First-principles data

r2SCAN run on P diffusion along the Σ11 (113)[1-10] symmetric tilt grain boundary in fcc Rh (remark: this method missed its lab check) finished: activation energy for migration of the P–vacancy pair on Rh sites along [1-10] = 1.07 eV, activation energy for migration of the P–vacancy pair on Rh sites along [33-2] = 1.30 eV, phosphorus interstitial or interstitialcy migration barrier in the [1-10] direction = 2.14 eV, phosphorus interstitial or interstitialcy migration barrier in the [33-2] direction = 2.68 eV